First-principles data

Compound & System & Functional & Remark & Result \\
\hline
the aqueous oxidation of the Ge-H bond of GeH2(SiH3)-H (a cluster model of SiGe) by H2O2 with HCl & 3 further explicit waters, etchant at 1 mol/L, its parts already together, one-step oxidation & PBE0-D3(BJ)/SMD//B3LYP-D4 & this method missed its lab check; B3LYP-D4 and ωB97M-V disagree, so the saddle may be misplaced; ωB97M-V's barriers for Ge and SiGe are far above those from measured etch rates & overall free-energy barrier ΔG‡ (25 °C, largest climb from the reactants or any earlier minimum) 106.3 kJ mol⁻¹; log10 of the pseudo-first-order Eyring rate constant per bond in s⁻¹ at 25 °C and 1 mol/L preassociated etchant -5.8 \\
reaction of the SiGe model cluster Si(OH)3-GeH3 with HF2⁻ and NH4⁺ in water that breaks the Si–Ge bond & 3 extra explicit H2O, [preassociated etchant] = 1 M, associative mechanism & PBE0-D3(BJ)/SMD//B3LYP-D4 & this method missed its lab check; ωB97M-V's barriers for Ge and SiGe are far above those from measured etch rates & overall free-energy barrier ΔG‡ (25 °C, largest climb from the reactants or any earlier minimum) 44.8 kJ mol⁻¹; log10 of the pseudo-first-order Eyring rate constant per bond in s⁻¹ at 25 °C and 1 mol/L preassociated etchant 4.9 \\
the aqueous cleavage of the Si-C bond of Si(OH)3-CF3 (a cluster model of a low-k film, as made or after a plasma) by acid hydrolysis with H3O⁺ & 3 further explicit waters, etchant at 1 mol/L, an alternative to the lowest path found, associative path & ωB97M-V/C-PCM//B3LYP-D4 & this method missed its lab check; probably too high, as the hydronium must stay beside the bond & overall free-energy barrier ΔG‡ (25 °C, largest climb from the reactants or any earlier minimum) 181.3 kJ mol⁻¹ \\
Si(OH)3-N(SiH3)2 + CH3COOH in aqueous solution, Si-N bond cleavage (silicon nitride cluster model) & 3 additional explicit water molecules, 1 M etchant, associative mechanism & PBE0-D3(BJ)/SMD//B3LYP-D4 & this method missed its lab check; ωB97M-V's Si-N barriers are far below those from measured etch rates & overall free-energy barrier ΔG‡ (25 °C, largest climb from the reactants or any earlier minimum) 76.2 kJ mol⁻¹; log10 of the per-bond transition state theory rate in s⁻¹ at 25 °C in 1 M etchant -0.6 \\
the aqueous cleavage of the Ge-N bond of GeF3-NH2 (a cluster model of the oxidised surface of a nitride of Ge) by HF & 3 further explicit waters, etchant at 1 mol/L, an alternative to the lowest path found, associative path & r²SCAN-D4/SMD//B3LYP-D4 & this method missed its lab check & overall free-energy barrier ΔG‡ (25 °C, largest climb from the reactants or any earlier minimum) 88.9 kJ mol⁻¹ \\
acid hydrolysis of the Si–F bond in Si(OH)3-F by aqueous H3O⁺ & explicit solvation by 4 further H2O, 1 mol dm⁻³ etchant, associative mechanism as an alternative to the lowest route found & DLPNO-CCSD(T)/CBS//B3LYP-D4 plus ωB97M-V/SMD solvation & this method missed its lab check; probably too high, as the hydronium must stay beside the bond & overall free-energy barrier ΔG‡ (25 °C, largest climb from the reactants or any earlier minimum) 102.2 kJ mol⁻¹ \\
OH⁻ cleavage of Si-C in SiF3-C6H5(aq), a cluster model of a low-κ film as made or after plasma & 3 additional explicit water molecules, 1 M etchant, associative mechanism & ωB97M-V/C-PCM//B3LYP-D4 & this method missed its lab check & overall free-energy barrier ΔG‡ (25 °C, largest climb from the reactants or any earlier minimum) 125.3 kJ mol⁻¹; log10 of the per-bond transition state theory rate in s⁻¹ at 25 °C in 1 M etchant -9.2 \\
wet chemical oxidation of the Ge-Si bond in SiGe (cluster model Ge(OH)F2-SiH3) by HO2⁻ in water & 3 additional explicit water molecules, 1 M etchant, stepwise oxidation, alternative to the lowest pathway found & r²SCAN-D4/SMD//B3LYP-D4 & this method missed its lab check; rough, as a constrained structure stands in for a saddle; ωB97M-V's barriers for Ge and SiGe are far above those from measured etch rates & overall free-energy barrier ΔG‡ (25 °C, largest climb from the reactants or any earlier minimum) 37.3 kJ mol⁻¹ \\
aqueous cleavage of the Si-H bond of Si(OSiH3)3-H (a cluster model of silicon's native oxide) by water (helped by ethylenediamine) & 3 additional explicit water molecules, 1 M etchant, associative mechanism & ωB97M-V/C-PCM//B3LYP-D4 & this method missed its lab check & overall free-energy barrier ΔG‡ (25 °C, largest climb from the reactants or any earlier minimum) 59.4 kJ mol⁻¹; log10 of the per-bond transition state theory rate in s⁻¹ at 25 °C in 1 M etchant 2.4 \\
cleavage of the Ge–Cl bond in Ge(OH)3-Cl by aqueous H3PO4 & 3 additional explicit water molecules, 1 M etchant, associative mechanism & ωB97M-V/C-PCM//B3LYP-D4 & this method missed its lab check & overall free-energy barrier ΔG‡ (25 °C, largest climb from the reactants or any earlier minimum) 43.4 kJ mol⁻¹; log10 of the per-bond transition state theory rate in s⁻¹ at 25 °C in 1 M etchant 5.2 \\
the aqueous cleavage of the Si-O bond of Si(NH2)(OH)2-OSiH3 (a cluster model of silicon oxynitride) by HF with H3PO4 & 3 further explicit waters, etchant at 1 mol/L, its parts already together, an alternative to the lowest path found, associative path & ωB97M-V/SMD//B3LYP-D4 & this method missed its lab check & overall free-energy barrier ΔG‡ (25 °C, largest climb from the reactants or any earlier minimum) 62.6 kJ mol⁻¹ \\
the aqueous cleavage of the Si-N bond of SiF3-NHSiH3 (a cluster model of silicon nitride) by HF & 6 further explicit waters, etchant at 1 mol/L, associative path & ωB97M-V/C-PCM//B3LYP-D4 & this method missed its lab check; ωB97M-V's Si-N barriers are far below those from measured etch rates & overall free-energy barrier ΔG‡ (25 °C, largest climb from the reactants or any earlier minimum) 48.9 kJ mol⁻¹; log10 of the per-bond transition state theory rate in s⁻¹ at 25 °C in 1 M etchant 4.2 \\
cleavage of the Ge–Si bond by aqueous HF2⁻ in the Ge(SiH3)(OH)F-SiH3 cluster model of SiGe & 3 additional explicit water molecules, 1 M etchant, associative mechanism & ωB97M-V/C-PCM//B3LYP-D4 & this method missed its lab check; ωB97M-V's barriers for Ge and SiGe are far above those from measured etch rates & overall free-energy barrier ΔG‡ (25 °C, largest climb from the reactants or any earlier minimum) 144.2 kJ mol⁻¹; log10 of the per-bond transition state theory rate in s⁻¹ at 25 °C in 1 M etchant -12.5 \\
the aqueous cleavage of the Si-H bond of SiH(GeH3)2-H (a cluster model of SiGe) by OH⁻ with N(CH3)4⁺ & 3 further explicit waters, etchant at 1 mol/L, its parts already together, an alternative to the lowest path found, associative path & ωB97M-V/SMD//B3LYP-D4 & this method missed its lab check & overall free-energy barrier ΔG‡ (25 °C, largest climb from the reactants or any earlier minimum) 74.9 kJ mol⁻¹ \\
aqueous Ge-O scission with HF as the etching species (Ge(OH)3-OGe(OH)3 cluster for GeO2) & +1 explicit H₂O, etchant 1 mol/L, alternative associative pathway (not the lowest-barrier one found) & ωB97M-V/C-PCM//B3LYP-D4 & this method missed its lab check & overall free-energy barrier ΔG‡ (25 °C, largest climb from the reactants or any earlier minimum) 39.2 kJ mol⁻¹ \\
Ti-O bond breaking by H2O in the water-solvated TiF3-OTi(OH)3 cluster model of TiO2 & extra explicit H2O: 3, medium: pure water, reaction: hydrolysis & ωB97M-V/C-PCM//B3LYP-D4 & this method missed its lab check; the metal has fewer neighbors than in many solids, so may react far more easily than its film; the metal may hold too few waters; ωB97M-V's barriers on metals are below measured ones; forms with a further bridge, which can be much lower, were left out & overall free-energy barrier ΔG‡ (25 °C, largest climb from the reactants or any earlier minimum) 53.2 kJ mol⁻¹; log10 k (Eyring, per bond, k in s⁻¹, 25 °C, pure water) 3.5 \\